First-principles data

Q: What does r2SCAN-D4//rev-vdW-DF2 give for the sublimation In2(mmp)2(Me)4(s) → In2(mmp)2(Me)4(g) (molecular solid, space group: P21/c, formula units per primitive cell: 2) (remark: the same calculation in rev-vdW-DF2 missed its lab check on differences between like compounds)?
A: The sublimation energy excluding zero-point and thermal contributions is 110.2 kJ mol⁻¹, the estimated sublimation enthalpy ΔH_sub at 298 K (static ΔE_sub − 2RT) is 105.3 kJ mol⁻¹ and the ΔE_disp (D4 part of the static sublimation energy) is 73.1 kJ mol⁻¹.

Task: estimate the r2SCAN on HSE06 geometries result for a V_In center in cubic indium phosphide (F-43m, #216) (charge -1, spin 1, about C2v symmetry) (remark: a lower, rearranged state exists; the ground state is unsure).
Answer: spin population summed over all In atoms 0.07 electrons and spin population summed over all P atoms 1.93 electrons